DFT results

C$_5$GePb$_6$ (P3m1, trigonal) was studied in LDA, where its density of states within about 0.4 eV of the Fermi level equals 0.180 states/eV per atom.
Within r²SCAN+rVV10, S$_8$VW$_3$ (Pmm2, orthorhombic) (+3.6% shear strain between [001] and [100]) is found to have a density of states within about 0.4 eV of the Fermi level of 0.223 states/eV per atom.
trigonal Mo3ReS4Se4 (P3m1, #156) was studied in LDA, where its density of states within about 0.4 eV of the Fermi level equals 0.258 states/eV per atom.
Within PBE+D3(BJ), S$_9$SeSn$_4$V (P3m1, trigonal) is found to have a density of states within about 0.4 eV of the Fermi level of 0.188 states/eV per atom, a spin polarisation near the Fermi level of 77.16 % and a largest spin moment on one atom of 1.230 μB.
C$_5$Ti$_8$ (R$\bar{3}$m, rhombohedral) (+1% biaxial strain in the (11-20) plane) was studied in LDA, where its density of states within about 0.4 eV of the Fermi level equals 0.524 states/eV per atom.
Within GGA-PBEsol, ZrTiCu2 (Cm) (+0.5% uniaxial strain along [001]) is found to have a density of states within about 0.4 eV of the Fermi level of 1.021 states/eV per atom, a largest spin moment on one atom of 0.000 μB, an energy relative to the unstrained cell of -0.691 meV/atom and a uniaxial stress, positive in tension of -0.543 GPa.
Within GGA-PBEsol, Mo7RuN8 (P-3m1) (-0.5% biaxial strain in the (0001) plane) is found to have a density of states within about 0.4 eV of the Fermi level of 0.475 states/eV per atom, an energy relative to the unstrained cell of 1.263 meV/atom and a mean in-plane stress, positive in tension of -3.721 GPa.
Within GGA-PBE, Na2LiOs2O6 (R-3) is found to have a density of states within about 0.4 eV of the Fermi level of 0.454 states/eV per atom, a spin polarisation near the Fermi level of 13.09 % and a largest spin moment on one atom of 0.212 μB.